DFT results

At the DFT (r2SCAN) level, a thin film exposing the (100) face of TiFePt2 (film thickness ca. 8 Å, Miller indices {110} in the underlying tetragonal lattice, Ru substitution at the outermost Fe positions) (remark: doubtful) shows a work function of 4.66 eV.